- Mo2Ta (I4/mmm): r²SCAN bare intraband plasma frequency ħω_p 6.94 eV, lowest of the three principal unscreened plasma energies 6.48 eV, position of the lowest plasmon resonance 10.83 eV, −Re(ε)/Im(ε) at a wavelength of 633 nm 0.00, fraction of incident sunlight absorbed by an opaque specimen 36 %, daylight transmission at 10 nm thickness 18 %
- HfNb2In (P4/mmm): r²SCAN bare intraband plasma frequency ħω_p 4.30 eV, lowest of the three principal unscreened plasma energies 3.74 eV, position of the lowest plasmon resonance 17.21 eV, fraction of incident sunlight absorbed by an opaque specimen 40 %, daylight transmission at 10 nm thickness 18 %, spectral width of the hyperbolic regime 0.00 eV
- AlSc2Ge (P2_1/m): r²SCAN bare intraband plasma frequency ħω_p 3.21 eV, lowest of the three principal unscreened plasma energies 1.93 eV, position of the lowest plasmon resonance 15.05 eV, fraction of incident sunlight absorbed by an opaque specimen 51 %, daylight transmission at 10 nm thickness 29 %, spectral width of the hyperbolic regime 0.00 eV
- Pt5Pd2Sb (Pbam): r²SCAN bare intraband plasma frequency ħω_p 3.72 eV, lowest of the three principal unscreened plasma energies 3.34 eV, position of the lowest plasmon resonance 23.67 eV, −Re(ε)/Im(ε) at a wavelength of 633 nm 0.44, fraction of incident sunlight absorbed by an opaque specimen 32 %, daylight transmission at 10 nm thickness 20 %
- Ti5Al2N3 (R-3m): r²SCAN bare intraband plasma frequency ħω_p 2.93 eV, lowest of the three principal unscreened plasma energies 2.28 eV, position of the lowest plasmon resonance 15.99 eV, −Re(ε)/Im(ε) at a wavelength of 633 nm 0.02, fraction of incident sunlight absorbed by an opaque specimen 44 %, daylight transmission at 10 nm thickness 23 %
- In4Ni2Mg (R-3m): r²SCAN bare intraband plasma frequency ħω_p 5.87 eV, lowest of the three principal unscreened plasma energies 3.96 eV, position of the lowest plasmon resonance 12.20 eV, −Re(ε)/Im(ε) at a wavelength of 633 nm 0.49, fraction of incident sunlight absorbed by an opaque specimen 30 %, daylight transmission at 10 nm thickness 27 %
- Pd6Y2B (Fm-3m): r²SCAN bare intraband plasma frequency ħω_p 2.20 eV, position of the lowest plasmon resonance 10.79 eV, fraction of incident sunlight absorbed by an opaque specimen 46 %, daylight transmission at 10 nm thickness 26 %, mean ε2 over 800–2500 nm (interband only, no Drude term) 36
- SrMg2ZnSn (I4mm): r²SCAN bare intraband plasma frequency ħω_p 4.27 eV, position of the lowest plasmon resonance 11.46 eV, −Re(ε)/Im(ε) at a wavelength of 633 nm 0.30, fraction of incident sunlight absorbed by an opaque specimen 45 %, daylight transmission at 10 nm thickness 26 %, spectral width of the hyperbolic regime 0.00 eV